Computed values

compound, system, method, remark, energy change on moving the solute from a substitutional site in bulk MoSi2 to the most stable segregation site [eV]
S substituting for Mo at the (211) twin boundary in C11b MoSi2, one solute atom per 0.85 nm², GGA-PBEsol, not checked against measurements; the solute relaxes over 1 Å off that site, -2.17